crystal  case  method  remark  +2/+1 CTL referenced to the 4H-SiC VBM [eV]  +1/0 CTL referenced to the 4H-SiC VBM [eV]
near-interface V_O for SiO2 on the polar c-plane faces of 4H-SiC  2.6 Å into the amorphous SiO2 from interface 1, the Si face, (0001), of 4H-SiC against SiO2  HISS  one site in one model; a metastable level in HSE06; the carrier is trapped on other atoms nearby; the same calculation in HSE06 missed its lab check  1.38  0.56